DFT results

When a (010) slab of SnGeSi [Imma] (d_slab = 6.3 Å, hydrogen termination) is calculated with DFT-r2SCAN, the electron affinity is 3.6 eV.
We ran DFT-r2SCAN on substitutional silicon on the antimony site in a sheet of SbSe₂ (sublattice concentration 1/12) and found that its lattice constant a is 3.841 Å, its height between the outermost atoms is 3.311 Å, its mean distance from the doped site to its 6 nearest neighbours is 2.473 Å and its change in area per atom is -1.032 %.
When Cd substituting for Ga in FeCo2Ga [Fm-3m] (1 in 8) is calculated with DFT-r2SCAN, the density of states within about 0.4 eV of the Fermi level is 0.532 states/eV per atom, the spin polarisation near the Fermi level is -32.93 %, the net spin moment of the cell is 42.23 μB and the largest spin moment on one atom is 2.984 μB.
When a neutral fluorine interstitial in Cs₂TcF₆ [P-3m1] (27-atom cell, chemical potentials of the pure elements) is calculated with SCAN (remark: doubtful: it includes the strain energy of another functional's geometry), the formation energy is -2.3 eV.
When a neutral Au vacancy in AuCuSi [F-43m] (24-atom cell) is calculated with r2SCAN+D3(BJ) (remark: doubtful: the cell's symmetry or starting geometry may have kept it from a lower structure), the density of states within about 0.4 eV of the Fermi level is 0.360 states/eV per atom.
When a (100) slab of Fr₅Br₄I [Immm] (thickness t = 10.5 Å) is calculated with r2SCAN+D3(BJ), the electron affinity is 1.4 eV.
When Sr₄Pt₂Cd₆Al₇Ga [I-42m] is calculated with DFT-PBEsol, the formation energy is -0.4 eV per atom.
We ran DFT-HSE06 on the neutral cesium vacancy in elpasolite Cs₂NaYCl₆ (30-atom host supercell) and found that its calculated widest gap near the Fermi level is 6.389 eV, its calculated gap between filled and empty levels is 0.000 eV and its largest spin moment on one atom is 0.087 μB.